According to DFT-r2SCAN, a (10-11) film of Ba4Au3 (about 9 Å thick, with Ca for the outermost Ba) has a computed electronic band gap of 0.00 eV.